Simulation summary

[r²SCAN] ReCo2Si (Fm-3m): density of electronic states g(E) within roughly 0.2 eV on either side of the Fermi level = 0.392 states/eV per atom, average Fermi velocity = 4.942 10⁵ m/s, DOS spin polarization near EF = 46.97 %, largest on-site spin moment = 1.681 μB